Simulation summary

triclinic AgCu2SiF8 (P-1); HSE06; computed minimum direct energy gap 0.69 eV
TlAuTc2O8 (C2/m); HSE06; computed minimum direct energy gap 1.63 eV; computed E_gap with SO coupling 1.46 eV; computed minimum vertical band gap in the presence of SOC 1.49 eV
orthorhombic CsPbF5 (Imma); HSE06; computed minimum direct energy gap 4.91 eV; computed E_gap with SO coupling 4.89 eV; computed minimum vertical band gap in the presence of SOC 4.89 eV
monoclinic Y2CuFeO6 (P21/c); HSE06; computed minimum direct energy gap 1.87 eV
orthorhombic Ba2MgP2 (Ibam); HSE06; computed minimum direct energy gap 1.26 eV; computed E_gap with SO coupling 1.26 eV
tetragonal CuHgMnSnSe4 (I-4); HSE06; computed minimum direct energy gap 0.51 eV; computed E_gap with SO coupling 0.41 eV
trigonal AgPd2Se3 (P-3m1); HSE06; computed minimum direct energy gap 0.39 eV; computed E_gap with SO coupling 0.17 eV; computed minimum vertical band gap in the presence of SOC 0.38 eV
NaAs4O6Br (Pnma); HSE06; computed minimum direct energy gap 4.42 eV; computed E_gap with SO coupling 4.30 eV